Crystal & Space group & Functional & Result \\
\hline
Ga$_2$Al$_2$NAs$_3$ & #156 & DFT (PBEsol) & average volume per atom 19.3 Å3/atom \\
NbAu$_3$ & #59 & r2SCAN meta-GGA & near-Fermi-level density of states (DOS, window half-width ≈ 0.2 eV) 0.354 states/eV per atom; isotropic shear modulus μ (Hill approximation) 60.04 GPa; aggregate Young's modulus Y (VRH) 162.3 GPa; Poisson's ratio (Voigt–Reuss–Hill average) 0.351; polycrystalline longitudinal sound velocity 4.003 km s⁻¹; speed of sound (shear waves, polycrystal) 1.917 km s⁻¹ \\